DFT results

TiNiCu₂, (001)-oriented film, about 10 Å thick ({001} on the underlying tetragonal axes), with Co for the outermost Cu; r2SCAN; work function Φ: 4.23 eV
tetragonal Hf₄NbZn₅ (P4/mmm), (1 0 1) surface, 13.0 Å film; optB88-vdW; work function Φ: 4.22 eV
alpha-VIr (Cmmm), (100) surface, 11.5 Å film; r2SCAN+SOC; work function Φ: 4.63 eV
orthorhombic FePd₅Cu₆ (Immm), (0 0 1) surface, 5.7 Å film; PBEsol; work function Φ: 4.98 eV
Sc5Pd4Zn (P4/mmm), (110) surface, 4.6 Å film; PBEsol; work function Φ: 3.53 eV
Fe6Co2N (I4/mmm), (101) surface, 4.1 Å film; r2SCAN; work function Φ: 4.68 eV
PtPdTe3S, Ni substituting for Pt in a sheet, 1 in 4; r2SCAN (remark: doubtful); work function Φ: 4.50 eV
ZrNb2Mo2, (001) film, about 9 Å thick (on the ordered crystal's own axes), with W for the outermost Mo; PBEsol; work function Φ: 4.59 eV
tetragonal Ba₅Sr₄Mg (P4/mmm), (1 0 1) surface, 17.2 Å film; HSE06; work function Φ: 2.40 eV
tetragonal AuCu₃Al₂ (I4₁/amd), (0 0 1) surface, 23.0 Å film; BLYP; work function Φ: 3.95 eV
tetragonal USiS (P4/nmm), (1 0 0) surface, 5.6 Å film; PBEsol; work function Φ: 3.71 eV
orthorhombic CaPd₂Sn (Pmmn), (0 0 1) surface, 10.6 Å film; r2SCAN; work function Φ: 2.88 eV
monoclinic TiCoSi (P2₁/m), (0 1 0) surface, 5.5 Å film; HSE06; work function Φ: 4.53 eV
TiPt₄, (001)-oriented film, about 14 Å thick (on the ordered crystal's own axes), with Ir for the outermost Pt; r2SCAN; work function Φ: 4.77 eV
V4ZnC2S (P-6m2), (11-20) surface, 4.5 Å film; r2SCAN+D3(BJ)-ATM; work function Φ: 4.40 eV
orthorhombic Rh₃Ga (Pmmn), (1 0 0) surface, 6.6 Å film; rev-vdW-DF2; work function Φ: 5.13 eV
tetragonal TiPd₃Zn₂ (P4/mmm), (1 1 0) surface, 8.1 Å film; AM05 (remark: doubtful); work function Φ: 4.10 eV
hexagonal Nb₂FeGa₃ (P6₃/mmc), (10-10) surface, 4.4 Å film; HSE06; work function Φ: 4.01 eV
WMoGe4 (Cmmm), (010) surface, 12.3 Å film; LDA; work function Φ: 4.64 eV
tetragonal TaCuZn₂ (P4mm), (1 1 0) surface, 5.9 Å film; PBEsol; work function Φ: 4.41 eV
Pd5Se2 (C2/c), (001) surface, 10.9 Å film; HSE06; work function Φ: 5.15 eV
hexagonal MoPt₃Ni₃ (P6₃/m), (0001) surface, 6.4 Å film; PBEsol; work function Φ: 5.42 eV
Sr2MgPt2Sn3 (Cm), (010) surface, 4.4 Å film; HSE06; work function Φ: 3.43 eV
rhombohedral BaSrRhGe (R3m), (11-20) surface, 4.3 Å film; r2SCAN+SOC; work function Φ: 2.53 eV